Calculated properties

crystal & symmetry & case & theory & remark & calculated band gap [eV] \\
\hline
ZrFeNiSi2 & #119 & - & r2SCAN+rVV10 & - & 0.00 \\
YLuAl2 & P4/mmm & - & HSE06 & - & 0.00 \\
ScCuAl2 & #12 & - & HSE06 & - & 0.00 \\
SrPb4Se4S & #71 & - & r2SCAN+rVV10+SOC & - & 0.50 \\
InSbTe3 & R3m & - & r2SCAN+D3(BJ) & doubtful: the gap is so narrow that the bands may be crossed or inverted & 0.13 \\
Ca2Sn3Al & #8 & - & r2SCAN+SOC & - & 0.00 \\
HfSi3C4 & #160 & - & HSE06 & - & 1.95 \\
RhPdAg4 & #47 & - & BLYP & - & 0.00 \\
CdZn3Ge2O8 & R-3m & on the lattice of CdZn3Sn2O8 & LMBJ & - & 2.94 \\
full-Heusler TiFe2Ge & - & - & PBEsol & doubtful: the gap is so narrow that the bands may be crossed or inverted & 0.10 \\
La2CdCu & #123 & fixed La2AgCu cell & PBEsol & - & 0.00 \\
HfPd2Mn & #139 & - & r2SCAN & - & 0.00 \\